Calculated properties

We ran GW (G0W0@r²SCAN) on monoclinic La₂SiO₅ (space group C2/c) and found that its computed band gap is 6.91 eV. Experiment gives La2SiO5 (P21/c) an optical gap of 4.94 eV (undoped, indirect Tauc plot, diffuse reflectance).
When tetragonal SrPtAuAl₂ (space group P4/nmm) is calculated with r2SCAN, the field gradient Vzz (Au) is 8.85 ×10²¹ V/m², the field gradient's asymmetry (Au) is 0.00, the quadrupole coupling size (Au) is 117 MHz and the highest NQR line (Au) is 58.5 MHz.
We ran r²SCAN+rVV10 with HSE06 band edges on Pm-3m TbZn(110) on Pnma SnS(100) (remark: this method failed a lab check: a barrier's change between two metals on one substrate; 4f levels left out) and found that its electron barrier is 0.16 eV.
We ran r2SCAN on the 197Au Mössbauer spectrum of orthorhombic Pd₅AuAs₂ (space group Immm) and found that its quadrupole splitting (Au) is 1.11 mm/s, its field gradient Vzz (Au) is 9.85 ×10²¹ V/m² and its field gradient's asymmetry (Au) is 0.63.
We ran r2SCAN on tetragonal FeRh₂Ir (space group I4/mmm) and found that its field gradient Vzz (Fe) is -0.18 ×10²¹ V/m², its field gradient Vzz (Ir) is -3.47 ×10²¹ V/m² and its field gradient's asymmetry (Ir) is 0.32.
We ran r2SCAN on tetragonal La₂Mn₂GeSi (space group P4mm) and found that its field gradient Vzz (Mn) is -0.46 ×10²¹ V/m², its field gradient's asymmetry (Mn) is 0.69, its quadrupole coupling size (Mn) is 3.66 MHz, its highest NQR line (Mn) is 1.02 MHz, its field gradient Vzz (Ge) is 2.97 ×10²¹ V/m² and its field gradient's asymmetry (Ge) is 0.00.
When orthorhombic MgRh₂Ir (space group Imm2) is calculated with r2SCAN, the field gradient Vzz (Ir) is 3.20 ×10²¹ V/m², the field gradient's asymmetry (Ir) is 0.68, the quadrupole coupling size (Ir) is 63.2 MHz and the highest NQR line (Ir) is 34.0 MHz.
We ran r²SCAN with HSE06 band edges on iron incorporated on the hafnium sublattice in tetragonal Hf₂ON₂ (space group I4/mmm) (in the growth limit that most favours this defect) and found that its formation energy with Fermi level at valence band top (charge 0) is 3.35 eV, its formation energy with Fermi level at valence band top (charge -1) is 4.71 eV and its formation energy with Fermi level at valence band top (charge -2) is 7.52 eV.
We ran r2SCAN on the 151Eu Mössbauer spectrum of cubic CeEuCoH₆ (space group F4̄3m) and found that its isomer shift against EuF3 (Eu) is -10.2 mm/s, its quadrupole coupling (Eu) is -0.50 mm/s, its field gradient Vzz (Eu) is -0.40 ×10²¹ V/m² and its field gradient's asymmetry (Eu) is 0.00.
When monoclinic MnFeGa₁₂ (space group Pm) is calculated with r2SCAN, the energy of formation is 0.02 eV/atom.
We ran r²SCAN with HSE06 band edges on barium incorporated on the yttrium sublattice in C-type Y₂O₃ (8a site, fractional coordinates 0, 0, 0, growth limit where the defect forms most readily) (remark: further charges may be stable) and found that its formation energy with Fermi level in mid gap is 0.67 eV.
When the 197Au Mössbauer spectrum of tetragonal La₂AuGa (space group P4/mmm) is calculated with r2SCAN, the quadrupole splitting (Au) is 0.14 mm/s, the field gradient Vzz (Au) is 1.29 ×10²¹ V/m² and the field gradient's asymmetry (Au) is 0.00.